Calculated properties

## Fe<sub>32</sub>AsSe<sub>8</sub>S<sub>23</sub> (space group Cm, #8)
r2SCAN meta-GGA results
density: 4.15 g/cm³
energy above competing phases: 10 meV/atom
cohesive energy: 4.25 eV/atom
states at Fermi level: 0.13 per eV per atom

## InY<sub>3</sub>BaSi<sub>2</sub> (space group Pmc2<sub>1</sub>, #26)
DFT (PBEsol) results
density: 5.04 g/cm³
states at Fermi level: 0.87 per eV per atom

## Sn<sub>3</sub>TiO<sub>5</sub> (space group P2<sub>1</sub>/c, #14)
r2SCAN+rVV10 results
density: 5.60 g/cm³
energy above competing phases: 64 meV/atom
cohesive energy: 5.32 eV/atom

## GaCo<sub>2</sub>Sm<sub>6</sub> (space group Immm, #71)
r2SCAN meta-GGA results
density: 7.78 g/cm³
states at Fermi level: 0.65 per eV per atom

## Fe<sub>4</sub>CsS<sub>8</sub> (space group P1, #1)
r2SCAN meta-GGA results
density: 2.75 g/cm³
cohesive energy: 3.80 eV/atom
states at Fermi level: 0.343 per eV per atom

## GeMo2N4 (space group Pc)
r2SCAN meta-GGA results
density: 6.97 g/cm³
energy above competing phases: 100 meV/atom
cohesive energy: 5.23 eV/atom
states at Fermi level: 0.23 per eV per atom

## Ga<sub>3</sub>Cr<sub>2</sub>Si (space group Aem2, #39)
r2SCAN meta-GGA results
density: 6.27 g/cm³
energy above competing phases: 78 meV/atom
cohesive energy: 3.43 eV/atom
states at Fermi level: 0.35 per eV per atom

## W<sub>9</sub>Se<sub>13</sub>S<sub>17</sub> (space group P1, #1)
r2SCAN+rVV10 results
density: 6.05 g/cm³
energy above competing phases: 30 meV/atom
cohesive energy: 4.77 eV/atom

## Fe2MoO6 (space group Cc)
r2SCAN+U results
density: 4.46 g/cm³
energy above competing phases: 88 meV/atom

## AuCd<sub>2</sub>BiS<sub>4</sub> (space group Cmmm, #65)
r2SCAN meta-GGA results
density: 7.43 g/cm³
energy above competing phases: 158 meV/atom
cohesive energy: 2.86 eV/atom
states at Fermi level: 0.08 per eV per atom

## Ta<sub>2</sub>O<sub>3</sub> (space group R-3, #148)
r2SCAN meta-GGA results
density: 10.00 g/cm³
energy above competing phases: 17 meV/atom
cohesive energy: 7.48 eV/atom

## WRuO<sub>4</sub>N (space group Cmmm, #65)
r2SCAN+rVV10 results
density: 6.45 g/cm³
energy above competing phases: 295 meV/atom
cohesive energy: 5.78 eV/atom
states at Fermi level: 0.13 per eV per atom

## RuCu<sub>3</sub>O<sub>5</sub> (space group P2/m, #10)
r2SCAN meta-GGA results
density: 6.29 g/cm³
energy above competing phases: 84 meV/atom
cohesive energy: 4.40 eV/atom

## InNi<sub>2</sub>Sb<sub>3</sub> (space group P2, #3), spin polarisation off
r2SCAN+rVV10 results
density: 7.38 g/cm³
cohesive energy: 3.63 eV/atom
states at Fermi level: 0.39 per eV per atom

## SnCoF<sub>7</sub> (space group R-3, #148)
r2SCAN+U+rVV10 results
density: 4.61 g/cm³
energy above competing phases: 8 meV/atom

## CrRuP (space group P-62m)
r2SCAN meta-GGA results
density: 7.69 g/cm³
cohesive energy: 4.97 eV/atom
states at Fermi level: 0.386 per eV per atom

## NbAsS<sub>5</sub> (space group P-1, #2)
r2SCAN+rVV10 results
density: 3.39 g/cm³
energy above competing phases: 37 meV/atom
cohesive energy: 4.18 eV/atom

## Pd<sub>3</sub>BaSi<sub>5</sub> (space group C2/m, #12)
r2SCAN meta-GGA results
density: 5.68 g/cm³
energy above competing phases: 45 meV/atom
cohesive energy: 4.68 eV/atom
states at Fermi level: 0.20 per eV per atom

## Ga<sub>2</sub>PtCoTe<sub>6</sub> (space group P2<sub>1</sub>/m, #11)
r2SCAN meta-GGA results
density: 6.79 g/cm³
energy above competing phases: 10 meV/atom
cohesive energy: 3.32 eV/atom
states at Fermi level: 0.19 per eV per atom

## Ir<sub>2</sub>Ni<sub>2</sub>S<sub>5</sub> (space group R-3m, #166)
r2SCAN+rVV10 results
density: 7.58 g/cm³
energy above competing phases: 38 meV/atom
cohesive energy: 4.96 eV/atom
states at Fermi level: 0.51 per eV per atom

## BiPbCs (space group C222<sub>1</sub>, #20)
r2SCAN meta-GGA results
density: 6.88 g/cm³
energy above competing phases: -49 meV/atom
cohesive energy: 2.35 eV/atom

## Mo<sub>3</sub>AlN<sub>5</sub> (space group P2<sub>1</sub>, #4)
r2SCAN meta-GGA results
density: 6.98 g/cm³
energy above competing phases: 36 meV/atom
cohesive energy: 5.70 eV/atom
states at Fermi level: 0.04 per eV per atom

## Sn<sub>5</sub>C (space group Pc, #7)
r2SCAN meta-GGA results
density: 5.39 g/cm³
energy above competing phases: 75 meV/atom
cohesive energy: 3.91 eV/atom
states at Fermi level: 0.05 per eV per atom

## scandium sesquisulfide (space group Immm, #71)
r2SCAN+rVV10 results
density: 2.91 g/cm³
cohesive energy: 5.73 eV/atom
experiment: Sc2S3 (Fddd): density = 2.897 g/cm³ (pycnometry), cohesive energy = 5.71 eV per atom (heats of formation)

## Ti<sub>3</sub>AlS<sub>6</sub> (space group P-1, #2)
r2SCAN meta-GGA results
density: 3.36 g/cm³
energy above competing phases: 59 meV/atom
cohesive energy: 5.02 eV/atom

## NiTi6N7 (space group I4/mmm)
r2SCAN meta-GGA results
density: 5.60 g/cm³
energy above competing phases: 54 meV/atom
cohesive energy: 6.39 eV/atom
states at Fermi level: 0.37 per eV per atom

## GaY<sub>2</sub>P<sub>3</sub> (space group P2/m, #10), spin polarisation off
r2SCAN+rVV10 results
density: 4.27 g/cm³
cohesive energy: 4.97 eV/atom
states at Fermi level: 0.049 per eV per atom

## Mn<sub>17</sub>Li<sub>13</sub>O<sub>40</sub> (space group P-1, #2)
r2SCAN+U results
density: 4.11 g/cm³
energy above competing phases: 13 meV/atom

## V3Fe2C2 (space group I4/mmm)
r2SCAN meta-GGA results
density: 6.54 g/cm³
energy above competing phases: 133 meV/atom
cohesive energy: 5.83 eV/atom
states at Fermi level: 0.41 per eV per atom

## TaGa<sub>2</sub>O<sub>3</sub> (space group P2<sub>1</sub>/c, #14)
r2SCAN meta-GGA results
density: 7.40 g/cm³
energy above competing phases: 123 meV/atom
cohesive energy: 5.67 eV/atom
states at Fermi level: 0.16 per eV per atom

## Be<sub>6</sub>Sc<sub>2</sub>C<sub>4</sub>O (space group R-3m, #166)
r2SCAN meta-GGA results
density: 3.19 g/cm³
cohesive energy: 5.80 eV/atom

## V<sub>6</sub>Ti<sub>5</sub>Sc<sub>3</sub>NaN<sub>15</sub> (space group C2, #5)
DFT (PBEsol) results
density: 5.40 g/cm³
energy above competing phases: 113 meV/atom
states at Fermi level: 0.38 per eV per atom